Computed values

Calculations on tetragonal Ag1 Au1 Hf8 Rh2 (I4/mmm, #139) ((110) plane strained biaxially by -2%) with PET-MAD-S 1.6 (machine-learned potential) (remark: without LO-TO splitting) yield a highest zone-center phonon of 171 cm-1. Calculations on Ag2HgGeTeSSe2 (P1) with MACE-MPA-0 (machine-learned potential) yield a shear modulus (Hill average) of 8.75 GPa, a Young's modulus (Hill average) of 23.89 GPa, a highest zone-centre vibration of the computed cell of 321.5 cm⁻¹, an energy of mixing from Ag2HgGeS2Se2 and Ag2HgGeTe2Se2 in the C2 structure of 6.284 meV/atom, a Poisson's ratio (Hill average) of 0.365 and a longitudinal speed of sound in a polycrystal of 2.636 km/s. With DFT-HSE06, we obtain for triclinic Br1 Cl5 K3 Lu1 (P1, #1) (remark: doubtful) a hole mass (harmonic mean over directions) of 3.993 m_e. Calculations on tetragonal Al2 N5 Sb3 (I-4m2, #119) with DFT-r2SCAN yield a computed band gap of 0.0 eV. Calculations on monoclinic S5 Te1 Zn6 (Cm, #8) with PET-OMat-S (machine-learned potential) yield a formation energy of -0.7 eV/atom. With PBEsol+SOC, we obtain for hexagonal Ba1 Cd1 Pb1 (P63/mmc, #194) a density of states within about 0.2 eV of the Fermi level of 0.201 states/eV per atom. Calculations on ZnY3N (Pmmm) with DFT-HSE06 yield a density of states within about 0.2 eV of the Fermi level of 0.472 states/eV per atom, a shear modulus (Hill average) of 25.41 GPa, a Young's modulus (Hill average) of 67.53 GPa, a Poisson's ratio (Hill average) of 0.329, a longitudinal speed of sound in a polycrystal of 4.359 km/s and a transverse speed of sound in a polycrystal of 2.201 km/s. Calculations on tetragonal Cu1 In3 Pd2 (P4/mmm, #123) with DFT-HSE06 yield a computed band gap of 0.0 eV. Calculations on wurtzite InSb (P63mc) (-0.75% uniaxial strain along [0001]) with DFT-PBEsol yield an energy relative to the unstrained cell of 0.458 meV/atom and a uniaxial stress, positive in tension of -0.565 GPa. Calculations on rhombohedral In5 Ni6 Sn1 (R32, #155) (sheared by +1.5% between the [0001] and [1-100] axes) with rMS-RPBEl yield a density of states within about 0.4 eV of the Fermi level of 0.524 states/eV per atom. Calculations on La4N2S3 (C2/c) (-3% uniaxial strain along [010]) with DFT-HSE06 yield a computed band gap of 2.6 eV. With r2SCAN+D3(BJ), we obtain for tetragonal Ag1 Cu1 Hg1 S4 Sn1 (I-4, #82) ((100) plane strained biaxially by +1.5%) a volume of 23 Å³/atom.